Computed values

elemental silicon (Si), chromium in an interstitial position next to substitutional germanium, charge +1, spin 5/2, about C2v symmetry, nucleus: Si with 4 Si at 2.33 to 2.42 Å and 1 Cr at 2.47 Å, 2.47 Å from the atom with the most spin, mean of 2 alike | DD-PBE0 on HSE06 geometries | local spin population from Voronoi analysis 0.111 electrons